Calculated properties

Compound & Symmetry & System & Method & Remark & A$_{iso}$(²⁹Si) [MHz] & Axial component b of the ²⁹Si hyperfine tensor (A∥ = a + 2b) [MHz] \\
\hline
silicon (Si) & - & substitutional gold dopant adjacent to carbon at an interstitial site, charge -2, spin 1/2, about Cs symmetry, nucleus: Si with 4 Si at 2.30 to 2.36 Å, 3.35 Å from the atom with the most spin, mean of 2 alike & PBEsol on HSE06 geometries & another electronic state than HSE06's; the isotropic part lacks core polarization & -28.9 & -3.88 \\
4H-SiC & P63mc & C on Si's site next to a vacancy of Si, 4H polytype, charge -2, spin 1, on the hexagonal site of Si and the quasi-cubic site of Si, about C1 symmetry, nucleus: Si with 4 C at 1.83 to 1.93 Å, 3.53 Å from the atom with the most spin & PBEsol on HSE06 geometries & the isotropic part lacks core polarization & 10.7 & 0.14 \\